[PBEsol+SOC] Li₈TeSe₃O₁₆ [P2, No. 3], neutral lithium vacancy defect (Vac_Li) (site 5 of 5), 28-site supercell (remark: doubtful: the cell, or its vacuum, may be too small for this result): maximum local spin moment = 0.408 Bohr magnetons
[HISS] Ge₂MnSe₄ [R3̄m, No. 166]: maximum local spin moment = 4.324 Bohr magnetons
[DFT-r2SCAN] V₂CrS₄ [P1̄, No. 2]: maximum local spin moment = 2.764 Bohr magnetons
[DFT-PBEsol] RuBa₂NaO₆, (110)-oriented film, ~12 Å thick, outermost O replaced by C: maximum local spin moment = 1.039 Bohr magnetons
[DFT (LDA)] NiMn₂O₈ [P3̄, No. 147], 2D sheet, 1-layer: maximum local spin moment = 1.248 Bohr magnetons
[DFT-r2SCAN] WMnCu₆Se₈ [P4̄m2, No. 115]: maximum local spin moment = 3.588 Bohr magnetons
[BLYP] NaNiAsO4 [R-3]: maximum local spin moment = 1.567 Bohr magnetons
[DFT (LDA)] (101̄0) CoScCs₂Br₆ surface [P3̄m1, No. 164], d_slab = 6.6 Å: maximum local spin moment = 1.966 Bohr magnetons
[DFT-HSE06] alpha-Fe2O3 [R-3c]: maximum local spin moment = 4.179 Bohr magnetons [experiment: ordered moment = 5 μB (α, corundum, for Fe, approximate, neutron diffraction)]
[DFT-PBEsol] VZrHf₂N₄ [R3m, No. 160], scandium on the hafnium site (Sc_Hf) (site 2 of 2), substituted fraction x = 1/8 (remark: doubtful): maximum local spin moment = 0.452 Bohr magnetons
[DFT-PBEsol] (112̄0) Ni₃PtFe₄ surface [R3m, No. 160], d_slab = 6.4 Å (remark: doubtful: the cells may differ in a second way, such as a distortion that only some of them made, so their differences needn't come from the stated change): maximum local spin moment = 3.017 Bohr magnetons
[LDA (VWN)] atokite (SnPd₃), magnesium on the tin site (Mg_Sn), substituted fraction x = 1/8: maximum local spin moment = 0.000 Bohr magnetons
[OFR2] Ti2VO6 [P42/mnm]: maximum local spin moment = 0.878 Bohr magnetons
[mTASK] CrRbSe₂ [P3̄m1, No. 164]: maximum local spin moment = 3.623 Bohr magnetons
[BEEF-vdW] CuC4N2H4Cl2 [C2/m], sheet, 2 layers: maximum local spin moment = 0.524 Bohr magnetons
[DFT (LDA)] SrAgCrTe3 [P21/m]: maximum local spin moment = 3.195 Bohr magnetons
[DFT-r2SCAN] NaCsPH [P3m1, No. 156], calcium on the sodium site (Ca_Na), substituted fraction x = 1/9 (remark: doubtful: the result may have an error that comes from the set-up or the analysis): maximum local spin moment = 0.104 Bohr magnetons
[r2SCAN+rVV10] OsClBr₃ [Cc, No. 9]: maximum local spin moment = 1.177 Bohr magnetons
[DFT-PBEsol] Y2Si2O7 [P21/m], W substituting for Y, 1 in 8 (remark: doubtful: two programs disagree under PBEsol): maximum local spin moment = 1.649 Bohr magnetons
[HSE06+D3(BJ)] CuSO₄ [P2₁/m, No. 11], 2D sheet, 2-layer (remark: not the ground state): maximum local spin moment = 0.752 Bohr magnetons
[optB88-vdW] SrMn2F6 [P-31m], (10-11) surface, 10.5 Å film: maximum local spin moment = 4.614 Bohr magnetons
[DFT-PBEsol] Cr₄GeC₂As [P6̄m2, No. 187]: maximum local spin moment = 0.448 Bohr magnetons, spin polarization near the Fermi level = 7.95 %
[r2SCAN+rVV10] (001) TiRbSe₂ surface [C2/c, No. 15], d_slab = 8.3 Å: maximum local spin moment = 0.837 Bohr magnetons
[r2SCAN+D3(BJ)-ATM] (010) TiScLa₂O₆ surface [P2₁/c, No. 14], d_slab = 11.3 Å: maximum local spin moment = 0.659 Bohr magnetons